First-principles data

DFT-PBEsol predicts that Mo substituting for Cd in CdCN2 [R-3m] (1 in 8) has a cell spin magnetic moment of 2.031 μB and a maximum site-projected spin moment of 1.485 μB.

DFT-PBEsol gives the point defect N(O) (2-fold site) in YC3O6H3 [No. 160] (1/12 substitution) a cell spin magnetic moment of 1 μB and a maximum site-projected spin moment of 0.378 μB.

mTASK gives a neutral Hg vacancy in HgZn3S3Te [Cm] (32-atom cell) (remark: doubtful: the moment doesn't fit the electron count, so bands are partly filled on this k-mesh) a cell spin magnetic moment of 0.668 μB and a maximum site-projected spin moment of 0.136 μB.

mBJ gives Na substituting for Mg in Mg6MnO8 [Fm-3m] (16.7% Na) a cell spin magnetic moment of 2 μB and a maximum site-projected spin moment of 1.827 μB.

DFT-PBEsol gives N substituting for O (site 1 of 2) in Sr3IrO6 [R-3] (1 in 24) (remark: not the ground state) a cell spin magnetic moment of 9 μB and a maximum site-projected spin moment of 1.275 μB.

vdW-DF-C09 gives the point defect Rh(Ta) in M'-yttrium tantalate (1/4 substitution) a cell spin magnetic moment of 2 μB and a maximum site-projected spin moment of 0.935 μB.

PBEsol+SOC predicts that the point defect Ru(In) in monoclinic indium niobate (1/4 substitution) has a cell spin magnetic moment of 0.971 μB, a maximum site-projected spin moment of 0.746 μB and a magnitude of the largest atomic orbital magnetic moment of 0.235 μB.

r²SCAN+D4 predicts that the point defect Sb(Se) in Cd3S2Se [No. 43] (1/4 substitution) (remark: doubtful: the moment doesn't fit the electron count, so bands are partly filled on this k-mesh) has a cell spin magnetic moment of 0.778 μB and a maximum site-projected spin moment of 0.240 μB.

DFT-r2SCAN gives the point defect F(O) (site 1 of 2) in Na5NpO6 [No. 12] (1/18 substitution) a cell spin magnetic moment of 1 μB and a maximum site-projected spin moment of 0.974 μB.

r²SCAN+D3(BJ)-ATM gives the point defect N(O) (next to 2 Ca and 3 In) in calcium indate (CaIn2O4) [No. 63] (1/16 substitution) a cell spin magnetic moment of 1 μB and a maximum site-projected spin moment of 0.688 μB.

DFT-PBEsol predicts that K substituting for Ti in anatase TiO2 [I41/amd] (1 in 10) has a cell spin magnetic moment of 2.905 μB and a maximum site-projected spin moment of 0.623 μB.

DFT (LDA) predicts that the neutral point defect v(Sb) in Cs2AuSb [No. 63] (periodic cell with 32 atoms) (remark: doubtful) has a cell spin magnetic moment of 0.000 μB and a maximum site-projected spin moment of 0.000 μB.

DFT-PBEsol gives the point defect Br(I) (4-fold site) in RbMnI3 [No. 2] (1/18 substitution) a cell spin magnetic moment of 0.000 μB and a maximum site-projected spin moment of 4.195 μB.

r²SCAN+rVV10 predicts that Mo substituting for V in NaZr2VF11 [C2/m] (1 in 4) has a cell spin magnetic moment of 11 μB and a maximum site-projected spin moment of 2.430 μB.

DFT-PBEsol gives the point defect Ni(Zn) (site 1 of 2) in Mg3Cd2Zn2O7 [No. 8] (1/6 substitution) (remark: doubtful: the moment doesn't fit the electron count, so bands are partly filled on this k-mesh) a cell spin magnetic moment of 2.111 μB and a maximum site-projected spin moment of 1.551 μB.

DFT (LDA) predicts that the neutral point defect v(Sc) (site 1 of 2) in Sc2CdSnO6 [No. 146] (periodic cell with 40 atoms) has a cell spin magnetic moment of 3 μB and a maximum site-projected spin moment of 0.586 μB.